{"formula": "AuAg3", "case": "slab cut parallel to the (111) plane, approximately 10 Å thick", "xc": "LDA", "remark": "doubtful", "DOS near EF (about ±0.2 eV) [states/eV per atom]": 0.237}
{"formula": "TiSnS4", "sg": "P2/m", "xc": "r2SCAN+rVV10", "DOS near EF (about ±0.2 eV) [states/eV per atom]": 0.073}
{"formula": "hexagonal RhB", "xc": "PBE+rVV10L", "DOS near EF (about ±0.2 eV) [states/eV per atom]": 0.132}
{"formula": "TiHf2NbC4(010) slab", "sg": "C2/m", "case": "7.9-Å-thick slab", "xc": "GGA-PBEsol", "DOS near EF (about ±0.2 eV) [states/eV per atom]": 0.327}
{"formula": "Ta2Si", "sg": "I4/mcm", "xc": "GGA-PBE", "DOS near EF (about ±0.2 eV) [states/eV per atom]": 0.553}
{"formula": "Ti4O5(100) slab", "sg": "I4/m", "case": "13.3-Å-thick slab", "xc": "LDA", "DOS near EF (about ±0.2 eV) [states/eV per atom]": 0.454}
{"formula": "SnBi", "case": "slab cut parallel to the (001) plane, approximately 10 Å thick", "xc": "PBE+D3(BJ)", "DOS near EF (about ±0.2 eV) [states/eV per atom]": 0.553}
{"formula": "PdNi2(010) slab", "sg": "Immm", "case": "7.0-Å-thick slab", "xc": "GGA-PBEsol", "DOS near EF (about ±0.2 eV) [states/eV per atom]": 1.745, "spin polarization ratio near the Fermi energy [%]": -78.49, "maximum site-projected spin moment [Bohr magnetons]": 0.785}
{"formula": "hcp Sc(0001) slab", "case": "20.6-Å-thick slab", "xc": "GGA-PBE", "DOS near EF (about ±0.2 eV) [states/eV per atom]": 2.357}
{"formula": "RuNiAl2", "sg": "P4/mmm", "xc": "LDA", "DOS near EF (about ±0.2 eV) [states/eV per atom]": 0.349, "mean carrier speed at the Fermi energy [10⁵ m/s]": 5.369}
{"formula": "NbWS4", "sg": "Pm", "case": "free-standing 2D crystal, 4-layer-thick film", "xc": "optB88-vdW", "DOS near EF (about ±0.2 eV) [states/eV per atom]": 0.488}
{"formula": "CoNiSi2(010) slab", "sg": "Pmn2_1", "case": "10.3-Å-thick slab", "xc": "GGA-PBEsol", "DOS near EF (about ±0.2 eV) [states/eV per atom]": 0.737}
{"formula": "TiNbGe4", "sg": "F222", "xc": "GGA-PBEsol", "DOS near EF (about ±0.2 eV) [states/eV per atom]": 0.351}
{"formula": "YCu(110) slab", "sg": "Pm-3m", "case": "12.1-Å-thick slab", "xc": "LDA", "DOS near EF (about ±0.2 eV) [states/eV per atom]": 0.741}
{"formula": "CsFe2As2(101) slab", "sg": "I4/mmm", "case": "7.2-Å-thick slab", "xc": "r²SCAN", "DOS near EF (about ±0.2 eV) [states/eV per atom]": 0.577, "spin polarization ratio near the Fermi energy [%]": -38.83, "maximum site-projected spin moment [Bohr magnetons]": 2.554}
{"formula": "WMoSi4(100) slab", "sg": "Cmmm", "case": "11.2-Å-thick slab", "xc": "GGA-PBEsol", "DOS near EF (about ±0.2 eV) [states/eV per atom]": 0.417}
{"formula": "WMoN2(11-20) slab", "sg": "P6_3/mmc", "case": "5.7-Å-thick slab", "xc": "PW91", "DOS near EF (about ±0.2 eV) [states/eV per atom]": 0.582}
{"formula": "AuAgAl", "sg": "R3m", "case": "(11-20) surface, 5.9 Å film", "xc": "r2SCAN+rVV10", "DOS near EF (about ±0.2 eV) [states/eV per atom]": 0.272}
{"formula": "HfTaS2Te2", "sg": "P2/m", "case": "free-standing 2D crystal, number of layers: 1", "xc": "PBE+D3(BJ)", "DOS near EF (about ±0.2 eV) [states/eV per atom]": 0.514}
{"formula": "rhombohedral Bi(0001) slab", "sg": "R-3m", "case": "15.5-Å-thick slab", "xc": "LDA", "DOS near EF (about ±0.2 eV) [states/eV per atom]": 0.132}
{"formula": "TiAlC2", "sg": "R-3m", "case": "(10-10) surface, 5.3 Å film", "xc": "LDA", "DOS near EF (about ±0.2 eV) [states/eV per atom]": 0.393}
{"formula": "CaCo2P2", "sg": "I4/mmm", "case": "(100) surface, 3.9 Å film", "xc": "GGA-PBE", "remark": "doubtful", "DOS near EF (about ±0.2 eV) [states/eV per atom]": 0.495}
{"formula": "MoCo2B4(001) slab", "sg": "Immm", "case": "18.5-Å-thick slab", "xc": "PW91", "DOS near EF (about ±0.2 eV) [states/eV per atom]": 0.347}
{"formula": "BiSb3Te6", "sg": "Cm", "xc": "LDA", "remark": "doubtful", "DOS near EF (about ±0.2 eV) [states/eV per atom]": 0.057}
{"formula": "PtNiGeSi(100) slab", "sg": "Pmn2_1", "case": "3.5-Å-thick slab", "xc": "r²SCAN", "DOS near EF (about ±0.2 eV) [states/eV per atom]": 0.622}
{"formula": "Ni2In3(0001) slab", "sg": "P-3m1", "case": "10.7-Å-thick slab", "xc": "r2SCAN+SOC", "DOS near EF (about ±0.2 eV) [states/eV per atom]": 0.474}
{"formula": "HfTiN2(10-10) slab", "sg": "P-3m1", "case": "10.5-Å-thick slab", "xc": "r²SCAN", "DOS near EF (about ±0.2 eV) [states/eV per atom]": 0.396}
{"formula": "rock-salt YBi", "xc": "revPBE", "DOS near EF (about ±0.2 eV) [states/eV per atom]": 0.147}
{"formula": "ZrN", "sg": "P6_3/mmc", "xc": "WC", "DOS near EF (about ±0.2 eV) [states/eV per atom]": 0.268, "mean carrier speed at the Fermi energy [10⁵ m/s]": 4.758}
{"formula": "C54 TiSi2(010) slab", "case": "8.2-Å-thick slab", "xc": "GGA-PBEsol", "DOS near EF (about ±0.2 eV) [states/eV per atom]": 0.531}
{"formula": "B2 RuTi", "sg": "Pm-3m", "xc": "PBE+SOC", "DOS near EF (about ±0.2 eV) [states/eV per atom]": 0.254, "mean carrier speed at the Fermi energy [10⁵ m/s]": 7.031}
{"formula": "Ag2CuSn", "sg": "Pmmn", "case": "(100) surface, 9.4 Å film", "xc": "GGA-PBE", "DOS near EF (about ±0.2 eV) [states/eV per atom]": 0.297}